C$_{8}$H$_{2}$I$_{4}$O$_{4}$ (space group #12) | HSE06+D3(BJ) | theoretical band gap: 3.38 eV
Ta$_{7}$In (space group #65), under 3 GPa | DFT-PBEsol | theoretical band gap: 0.00 eV